At the DFT-PBEsol level, an ordered alloy formed by replacing 1 out of every 8 Ti atoms with Co in NTi [No. 225] (neutral Ti7CoN8 cell of symmetry Fm-3m, in tension along [100], other stresses relaxed) shows a σ_true (tension, ε = 1%) of 5.01 GPa, a σ_true (tension, ε = 2.5%) of 11.6 GPa, a σ_true (tension, ε = 5%) of 20.2 GPa, a σ_true (tension, ε = 7.5%) of 26.3 GPa, a σ_true (tension, ε = 10%) of 29.8 GPa and a σ_true (tension, ε = 11.2%) of 30.6 GPa.
According to RPBE, Co [No. 194] (under uniaxial tension along [2-1-13], all other stress components relaxed) (remark: past the first instability in PBEsol) has a σ_true (tension, ε = 8.8%) of 15.0 GPa, a σ_true (tension, ε = 10%) of 15.5 GPa, a σ_true (tension, ε = 11.2%) of 15.2 GPa and a σ_true (tension, ε = 12.5%) of 12.6 GPa.
According to RPBE, an ordered alloy formed by replacing 1 out of every 16 W atoms with Cd in W [No. 229] (charge-neutral W15Cd cell with Pm-3m symmetry, uniaxial tensile loading along [100], all other stress components relaxed to zero) has a σ_true (tension, ε = 15%) of 20.0 GPa, a σ_true (tension, ε = 16.4%) of 20.0 GPa, a σ_true (tension, ε = 17.5%) of 20.0 GPa, a σ_true (tension, ε = 18.1%) of 19.9 GPa, a σ_true (tension, ε = 18.8%) of 19.2 GPa and a σ_true (tension, ε = 20%) of 16.7 GPa.
According to RPBE, Ru [Fm-3m] (under a constant hydrostatic tension of 2 GPa, in tension along [111], other stresses relaxed, stress and strain counted from the hydrostatic state) (remark: past the first instability in r2SCAN) has a σ_true (tension, ε = 5%) of 22.5 GPa, a σ_true (tension, ε = 7.5%) of 30.6 GPa, a σ_true (tension, ε = 10%) of 36.7 GPa, a σ_true (tension, ε = 12.5%) of 40.8 GPa, a σ_true (tension, ε = 15%) of 43.3 GPa and a σ_true (tension, ε = 17.5%) of 44.3 GPa.